Q: What does r2SCAN meta-GGA give for monoclinic fergusonite LuNbO$_4$?
A: The static dielectric constant is 20.0.
When it is measured, the static permittivity is 17.4 (ceramic, microwave frequency (GHz)).

Q: What does r2SCAN meta-GGA give for ZnAl$_2$Se$_4$ (No. 111) (-0.75% uniaxial strain parallel to [110])?
A: The static dielectric constant is 8.5.